lead aluminum tin oxide PbAl2SnO6 (I-42m); MACE-MPA-0 (machine-learned potential) (remark: without LO-TO splitting); top optical phonon 683 cm-1
barium titanium ruthenium oxide Ba2TiRuO6 (P4/mmm); SevenNet-l3i5 (machine-learned potential) (remark: without LO-TO splitting); top optical phonon 587 cm-1
MoN2Si (P4/mmm); PBEsol (remark: without LO-TO splitting); top optical phonon 474 cm-1
Al4AsSb3 (R3m); LDA (remark: without LO-TO splitting); top optical phonon 368 cm-1
rubidium niobate (Amm2), at the lattice parameters of KNbO3; PBEsol (remark: without LO-TO splitting); top optical phonon 560 cm-1
SeSiZn3 (P3m1); MACE-MPA-0 (machine-learned potential) (remark: without LO-TO splitting); top optical phonon 259 cm-1
H2PRb5 (P4/mmm); PET-OMat-S+D3(BJ) (machine-learned potential) (remark: without LO-TO splitting); top optical phonon 652 cm-1
NiAs-type AuSn, +2% strain applied along the [11-20] axis; PET-MAD-S 1.6 (machine-learned potential) (remark: without LO-TO splitting); top optical phonon 160 cm-1